Computed values

1. wurtzite Al0.67Sc0.33N with Ga on 25% of the cation sites, stress-free, one quasi-random Al20Sc16Ga12N48 cell: LDA (remark: the same calculation in r2SCAN+rVV10 missed its lab check) electromechanical coupling coefficient k_t² 19.1 %
2. bare Cu(111), reaction [C4H6O2]H* + RuO4 → [C4H6O2]ORuO2(OH)* at a full inhibitor layer of butanoic acid (bound by nPrCOOH → C4H7O2* + ½ H2; 6.1 per nm²), 1.48 nm² cell, gas at 10 Pa: transition-state theory on r2SCAN+rVV10 (remark: not checked against measurements; an unconfirmed saddle; with estimated vibrations) log10 of the reverse rate constant in s⁻¹ at 250 °C -7.2, log10 of the reaction probability at 250 °C -9.7
3. a-InGaZnO4, 12 O atoms (those within 4 Å of the defect) at an O vacancy holding one H (charge +1; as H on metal; the missing O was bonded to 1 In and 3 Zn; nearest metals Zn at 1.8 Å, Zn at 2.0 Å, In at 2.2 Å, Zn at 2.6 Å and Ga at 3.3 Å): r2SCAN (remark: not checked against measurements; a learned potential made the glass; without the cell's charged background, about 0.2 eV higher per unit of positive charge) mean O 1s ΔBE (initial state, same atoms, defective minus defect-free) 0.21 eV
4. hydroxylated monoclinic HfO2(-111), with 2.3 terminal OH and 2.3 bridging OH per nm², surface O atom (bonded to H and Hf, and to Ru of the adsorbate; accepting an H bond from O; 0.1 Å above the adsorbate-free surface's top heavy atom) beside the adsorbed product of the step Ru(chd)(CO)3 → Ru(chd)(CO)2* + CO (chd = 1,3-cyclohexadiene), coverage 0.76 per nm²: r2SCAN ΔSCF on r2SCAN+rVV10 geometries (remark: its lab check passed, but had no case like this; the product may have lower forms) BE(O 1s) relative to E_vac of the surface prior to adsorption (single-line experimental calibration) 536.34 eV, O 1s binding energy shift relative to the substrate peak 1.13 eV, O 1s CLS in the initial-state approximation, relative to the substrate peak 0.45 eV, final-state relaxation term in BE(O 1s) − BE(substrate O 1s) 0.68 eV
5. dipolar dissociation (DD) channel e⁻ + SiCl2(AsH3) → Cl⁻ + [SiCl(AsH3)]⁺ + e⁻ (gas phase): ωB97M-V//ωB97X-D3(BJ) (remark: not checked against measurements) thermodynamic threshold (T = 0 K) 7.15 eV
6. amorphous InGaZnO_x (In/Ga/Zn molar ratio 3/1/1), O atom (bonded to 2 In and 1 Zn; 3.47 Å from the defect) at an O vacancy holding one H (charge -1; as H on metal; the missing O was bonded to 2 In and 1 Zn; nearest metals In at 1.6 Å, In at 2.1 Å, In at 2.2 Å, Zn at 2.6 Å and Zn at 3.1 Å): HSE06 on r2SCAN geometries (remark: such values missed their lab check; a learned potential made the glass; it may ionize in a larger cell; metals trap two of the electrons, and in HSE06 such forms are almost never as stable as charge +1; the sign means little, as η is near 1) C_Q(¹⁷O) 3.85 MHz
7. Si dangling bond (Si₂Ge back-bonds) near the interface of HfO2/SiO2 with Si0.75Ge0.25(001) strained to the Si lattice, 0.4 Å into the Si0.75Ge0.25 from interface 1, the upper (001) face of Si0.75Ge0.25 against SiO2, total charge +1, reaction: Si-H + H in a bond of the channel → bare Si + H2: HISS (remark: one path at one site in one model; the same calculation in HSE06 missed its lab check) reverse energy barrier 0.59 eV
8. 3C-SiC (F-43m, no. 216), diffusion of interstitial Pt, path: the lowest for long-range travel, charge 0: r2SCAN (remark: not checked against measurements) diffusion barrier 2.20 eV, activation volume for migration (positive when the barrier increases with pressure) 0.8 Å3, dE_m/dε for in-plane biaxial strain, (001) plane (ε > 0 in tension, min. over orientations) -78 meV/%, biaxial strain sensitivity of the activation energy for migration, (001) plane, tension positive, signed maximum over orientations 17 meV/%, min. dE_m/dε over orientations (uniaxial stress ∥ [110], tensile ε > 0) -186 meV/%, highest change in migration barrier per unit tensile strain over all orientations, uniaxial stress along [110] 104 meV/%
9. gas-phase ion-pair formation e⁻ + ZnEtPh → ZnPh⁻ + C2H5⁺ + e⁻: ωB97M-V//ωB97X-D3(BJ) (remark: not checked against measurements) thermodynamic threshold (T = 0 K) 9.70 eV
10. Rh (Fm-3m, no. 225), free-standing 1.14 nm thick (100) film, 6-atomic-layer slab, ordered F adsorption on the top side at a coverage of 6.9 × 10¹⁴ atoms/cm², conduction along [011] at 300 K: RPBE on rescaled r2SCAN geometries (remark: not checked against measurements) ballistic conductance per unit width 18.4 G₀/nm, Sharvin conductance per unit area 1.23 ×10¹⁵ S/m², (G_bal/A)/(G_bal/A)_bulk 0.546, CRTA conductivity divided by the bulk value at identical τ 0.373, fraction of the adsorbate-free film's ballistic conductance along the same lattice direction 0.686
11. LiB (P63/mmc, no. 194): PBEsol (remark: the lattice has imaginary phonons at 295 K in one or more functionals) unit-cell edge length a 3.9874 Å, length of lattice vector c 3.1062 Å
12. CCHCHCHC adsorbed on Pt(111): r2SCAN+rVV10//rev-vdW-DF2 (remark: the same calculation in rev-vdW-DF2 missed its lab check) formation energy (reference species: CH4(g), H2(g)) 5.37 eV